crystal, system, method, remark, result
isolated system of one neutral beryllium atom and one neutral rhenium atom, "lowest electronic state found, relative to the separate atoms", scalar-relativistic LDA, not checked against measurements, interaction energy (0.45 Å apart) 653.1 eV; interaction energy (0.5 Å apart) 475.7 eV; interaction energy (0.6 Å apart) 266.6 eV
isolated system of one neutral scandium atom and one neutral bismuth atom, "lowest electronic state found, relative to the separate atoms", scalar-relativistic r²SCAN, not checked against measurements, interaction energy (0.7 Å apart) 776.3 eV; interaction energy (0.8 Å apart) 475.1 eV; interaction energy (0.9 Å apart) 304.0 eV; interaction energy (1 Å apart) 201.1 eV
isolated system of one neutral hydrogen atom and one neutral barium atom, "lowest electronic state found, relative to the separate atoms", scalar-relativistic r²SCAN, not checked against measurements, interaction energy (0.6 Å apart) 92.04 eV; interaction energy (0.7 Å apart) 57.90 eV; interaction energy (0.8 Å apart) 36.83 eV; interaction energy (0.9 Å apart) 23.64 eV; interaction energy (1 Å apart) 15.23 eV; interaction energy (1.1 Å apart) 9.720 eV
an isolated pair of neutral B and N atoms, "lowest electronic state found, relative to the separate atoms", scalar-relativistic r²SCAN, not checked against measurements, interaction energy (0.05 Å apart) 7369.9 eV; interaction energy (0.07 Å apart) 4736.6 eV; interaction energy (0.1 Å apart) 2868.5 eV; interaction energy (0.125 Å apart) 2043.0 eV; interaction energy (0.15 Å apart) 1514.8 eV; interaction energy (0.2 Å apart) 895.2 eV
isolated system of one neutral selenium atom and one neutral molybdenum atom, "lowest electronic state found, relative to the separate atoms", scalar-relativistic ωB97M-V, not checked against measurements, interaction energy (1.3 Å apart) 45.68 eV; interaction energy (1.4 Å apart) 28.37 eV; interaction energy (1.5 Å apart) 16.72 eV; interaction energy (1.6 Å apart) 9.117 eV; interaction energy (1.8 Å apart) 1.114 eV; interaction energy (2 Å apart) -1.940 eV
isolated system of one neutral helium atom and one neutral tin atom, "lowest electronic state found, relative to the separate atoms", scalar-relativistic r²SCAN, not checked against measurements, interaction energy (1.4 Å apart) 4.117 eV; interaction energy (1.5 Å apart) 2.750 eV; interaction energy (1.6 Å apart) 1.854 eV; interaction energy (1.8 Å apart) 0.859 eV; interaction energy (2 Å apart) 0.402 eV; interaction energy (2.2 Å apart) 0.186 eV
isolated system of one neutral yttrium atom and one neutral cadmium atom, "lowest electronic state found, relative to the separate atoms", scalar-relativistic LDA, not checked against measurements, interaction energy (2.2 Å apart) 1.676 eV; interaction energy (2.4 Å apart) 0.487 eV; interaction energy (2.6 Å apart) -0.102 eV; interaction energy (2.8 Å apart) -0.423 eV; interaction energy (3 Å apart) -0.533 eV
isolated system of one neutral argon atom and one neutral copper atom, "lowest electronic state found, relative to the separate atoms", scalar-relativistic r²SCAN, not checked against measurements, interaction energy (0.5 Å apart) 1004.7 eV; interaction energy (0.6 Å apart) 543.7 eV; interaction energy (0.7 Å apart) 299.7 eV; interaction energy (0.8 Å apart) 175.2 eV; interaction energy (0.9 Å apart) 108.2 eV; interaction energy (1 Å apart) 69.27 eV
an isolated pair of neutral Ca and Nb atoms, "lowest electronic state found, relative to the separate atoms", scalar-relativistic ωB97M-V, not checked against measurements, interaction energy (2 Å apart) 1.754 eV; interaction energy (2.2 Å apart) 0.486 eV; interaction energy (2.4 Å apart) -0.172 eV
an isolated pair of neutral Se and Hg atoms, "lowest electronic state found, relative to the separate atoms", scalar-relativistic ωB97M-V, not checked against measurements, interaction energy (2.4 Å apart) -0.240 eV
an isolated pair of neutral Ne and Lu atoms, "lowest electronic state found, relative to the separate atoms", scalar-relativistic PBE0, not checked against measurements, interaction energy (3.25 Å apart) 0.043 eV
an isolated pair of neutral Cu and W atoms, "lowest electronic state found, relative to the separate atoms", scalar-relativistic PBE0, not checked against measurements, interaction energy (0.8 Å apart) 414.6 eV; interaction energy (0.9 Å apart) 243.3 eV